First-principles data

With DD-RSH-CAM, we obtain for a Ta(i) center in tellurium-I a distance between Ta and its nearest neighbor Te in the +3 charge state of 2.64 angstrom, a distance between Ta and its nearest neighbor Te in the +2 charge state of 2.64 angstrom, a distance between Ta and its nearest neighbor Te in the +1 charge state of 2.59 angstrom, a distance between Ta and its nearest neighbor Te in the 0 charge state of 2.64 angstrom and a distance between Ta and its nearest neighbor Te in the -1 charge state of 2.61 angstrom.
Calculations on a Ta(Ge) center in rhombohedral germanium monotelluride with DD-RSH-CAM yield a distance between Ta and its nearest neighbor Te in the +3 charge state of 2.61 angstrom, an off-centre displacement of the Ta atom at charge +3 of 2.76 angstrom, a distance between Ta and its nearest neighbor Te in the +1 charge state of 2.67 angstrom, an off-centre displacement of the Ta atom at charge +1 of 2.86 angstrom, a distance between Ta and its nearest neighbor Ge in the 0 charge state of 2.65 angstrom and an off-centre displacement of the Ta atom at charge 0 of 2.85 angstrom.